Calculated properties

Mg-doped polar orthorhombic Hf₀.₅Zr₀.₅O₂ (Pca2₁) with Mg on 3.12% of cation sites and charge-compensating vacancies on 1.56% of O sites, lattice-matched to the polar phase's (001) plane under 0% biaxial strain, own minimum-energy orientation, cation disorder from a single Zr₁₆Hf₁₅MgO₆₃ SQS by r2SCAN+rVV10 (remark: not checked against measurements) → energy relative to the polar orthorhombic Pca2_1 film 0.0 meV per formula unit
Hf₀.₅Zr₀.₅O₂:Gd (6.25 cat%) in the monoclinic P21/c phase with compensating V_O on 1.56% of sites, lattice-matched to the polar phase's (001) plane under -3% biaxial strain, own minimum-energy orientation, cation disorder from a single Hf₁₅Zr₁₅Gd₂O₆₃ SQS by HSE06 on r2SCAN+rVV10 geometries (remark: not checked against measurements) → energy relative to the polar orthorhombic Pca2_1 film -32.4 meV per formula unit
Al-doped polar orthorhombic Hf₀.₅Zr₀.₅O₂ (Pca2₁) with Al on 6.25% of cation sites and charge-compensating vacancies on 1.56% of O sites, lattice-matched to the polar phase's (001) plane under -2% biaxial strain, own minimum-energy orientation, cation disorder from a single Hf₁₅Zr₁₅Al₂O₆₃ SQS by r2SCAN+rVV10 (remark: not checked against measurements) → energy relative to the polar orthorhombic Pca2_1 film -18.9 meV per formula unit
monoclinic (P21/c) Hf0.5Zr0.5O2 with Y on 6.25% of the cation sites and compensating vacancies on 1.56% of the O sites, clamped to the polar phase's (001) plane at -1% biaxial strain, in its own lowest orientation, one quasi-random Hf15Zr15Y2O63 cell by HSE06 on r2SCAN+rVV10 geometries (remark: not checked against measurements) → energy relative to the polar orthorhombic Pca2_1 film -39.8 meV per formula unit